formula & symmetry & case & method & remark & result \\
\hline
substrate-free film with 6 layers of cations cut parallel to (001) from a theta-phase Al$_{2}$O$_{3}$ crystal (C2/m) & - & 3 HF adsorbed per side per 34 Å², (2×1) surface unit cell, indices of the 11.8 × 2.9 × 5.6 Å bulk cell & one-shot HSE06 on r²SCAN+rVV10 orbitals and geometries & this method missed its lab check; some molecules are loosely bound and turn easily; sensitive to the arrangement of H; the k-mesh can miss a band edge & ionisation energy (from the bulk band edge, mean of both faces) 9.35 eV \\
reaction TiCl4* + Al* → TiCl3* + AlCl* on Al-terminated γ-TiAl(110) & - & - & rev-vdW-DF2 & the saddle is only one stage's, and another may be higher; DFT didn't follow the whole path & Ti-Cl distance in the transition state (breaking bond) 2.46 Å; Cl-Al distance in the transition state (forming bond) 2.89 Å; magnitude of the transition state's imaginary frequency (rigid slab) 48 cm-1; net Bader charge on the adsorbate in the transition state -2.09 e; zero-point correction to the forward barrier -0.01 eV \\
gaseous HfF3 & - & name: hafnium trifluoride & binary-encounter-Bethe (BEB) theory on Hartree-Fock orbitals with an ωB97M-V threshold & not checked against measurements; Hartree-Fock's electronic state may differ from DFT's & peak total electron-impact ionization cross section 6.42 Å²; electron energy at the peak of the ionization cross section 108 eV \\
isolated neutral Ne–Mn diatomic system & - & lowest-energy state found, with respect to the isolated atoms & scalar-relativistic CCSD(T) & not checked against measurements & interaction energy (0.9 Å apart) 72.73 eV; interaction energy (1 Å apart) 47.71 eV; interaction energy (1.1 Å apart) 30.83 eV; interaction energy (1.2 Å apart) 20.10 eV; interaction energy (1.3 Å apart) 13.10 eV; interaction energy (1.4 Å apart) 8.423 eV \\
Ru$_{2}$Al$_{3}$ & I4/mmm & anti-site disordering, long-range order parameter S = 0.50, with 1 fully ordered and 0 fully disordered & DFT-PBEsol & run without spin, though such a defect may be magnetic; a cell changed shape, which a film might not allow & density of states at the Fermi level 0.50 states/(eV atom); energy above the perfect crystal 0.268 eV/atom \\
the gas-phase reaction TaBr5 + SiH4 → TaHBr4 + SiH3Br & - & - & ωB97M(2)//PBE0-D3(BJ) & not checked against measurements & reaction enthalpy at 298 K 37.2 kJ/mol \\
amorphous In-Ga-Zn oxide (In:Ga:Zn = 5:1:3) & - & In atom (neighbours O at 2.04, 2.20, 2.21, 2.35 and 2.43 Å; H at 1.89 Å; nearest metal Zn at 3.18 Å; 1.89 Å from the defect) at an O vacancy holding one H (charge +1; as H on metal; the missing O was bonded to 3 In and 1 Zn; nearest metals Zn at 1.6 Å, In at 2.1 Å, In at 2.6 Å, Zn at 3.0 Å and In at 3.0 Å) & r²SCAN ΔSCF & not checked against measurements; a learned potential made the glass; without the cell's charged background, about 0.2 eV higher per unit of positive charge & core-level In 3d binding-energy shift (relative to its element's mean in the defect-free film) 0.15 eV \\
CH2NH adsorbed on Ni(111) & - & - & optB88-vdW//rev-vdW-DF2 & the same calculation in rev-vdW-DF2 missed its lab check on binding energies & harmonic free energy of adsorption at 10 Pa (200 °C) 0.06 eV; harmonic free energy of adsorption at 10 Pa (300 °C) 0.32 eV; harmonic free energy of adsorption at 10 Pa (400 °C) 0.59 eV \\